Simulation summary

compound; symmetry; system; functional; remark; result
Ta3NbC4; C2/m; +1% uniaxial strain along [001]; PBE; -; theoretical E_gap 0.0 eV
hexagonal CuF; P6_3mc; -; r²SCAN0; -; theoretical E_gap 2.5 eV
monoclinic Sc4O3S3; P2/m; -; SevenNet-l3i5 (machine-learned potential); without LO-TO splitting; highest phonon wavenumber at q = 0 (without LO–TO splitting) 475 cm^-1
orthorhombic TaNbCN; Pmm2; uniaxial ε_[010] = +3%, ε⊥ = 0; r²SCAN; -; "density of states within about 0.2 eV of the Fermi energy 0.548 states/eV per atom; average electron speed at the Fermi level 3.621 10⁵ m/s; E_strain 16.67 meV per atom; uniaxial stress (+ tensile, − compressive) 15.51 GPa"
trigonal W2Ta; P-3m1; -; PBE; without LO-TO splitting; highest phonon wavenumber at q = 0 (without LO–TO splitting) 187 cm^-1
monoclinic ordered Sn0.375Si0.625; C2/c; -3.6% uniaxial deformation along [100]; PET-OMat-S (machine-learned potential); -; "E_strain 11.61 meV per atom; uniaxial stress (+ tensile, − compressive) -4.093 GPa"
rhombohedral B4AlNP4; R3m; -; PBEsol; -; static k value 10
Cs4Sb3Br3; Cm; -; SCAN; doubtful: it includes the strain energy of another functional's geometry; enthalpy of formation -1.1 eV/atom
trigonal BAlPSb; P3m1; -; MACE-MPA-0 (machine-learned potential); -; "polycrystalline shear modulus in the Voigt-Reuss-Hill approximation 41.04 GPa; Young's modulus (Voigt–Reuss–Hill average) 106.3 GPa; single-crystal elastic constant C11 155.1 GPa; single-crystal elastic constant C12 66.84 GPa; single-crystal elastic constant C13 42.52 GPa; single-crystal elastic constant C33 164.1 GPa"
Hf3S5Se; -; two-dimensional structure; rev-vdW-DF2; -; hole eff. mass (directional harmonic avg.) 0.253 mₑ
tetragonal ScPO4; I-4; -; PBE+D3(BJ)-ATM; doubtful; CBM effective mass 0.69 mₑ
natroxalate (NaCO2); -; +1% uniaxial deformation along [010]; WC; doubtful; hole eff. mass (directional harmonic avg.) 5.715 mₑ